DFT results

We ran r2SCAN+rVV10 on H2 adsorbed on Cu2O(100) with 5.6 bridging OH per nm² (a model of copper's native oxide), carrying the product of Mo(CO)6 → Mo(CO)5* + CO (cell footprint 1.43 nm²) and found that its shortest distance from the molecule's H to the surface's Cu is 2.90 Å and its net Bader charge of the adsorbed molecule is -0.01 e.
We ran r2SCAN+rVV10 on (cyclopentadienyl)tris(dimethylamido)hafnium adsorbed on a full inhibitor layer of ethanol (bound by EtOH → C2H5O* + ½ H2; 4.7 per nm²), less one molecule per cell, on bare Cu(111) surface (cell footprint 1.48 nm²) (remark: the inhibitors move aside, over an unknown barrier) and found that its shortest distance from the molecule's H to the surface's Cu is 2.44 Å, its height of the precursor's Hf above the undisturbed layer's top heavy atom is 2.8 Å and its net Bader charge of the adsorbed molecule is -0.01 e.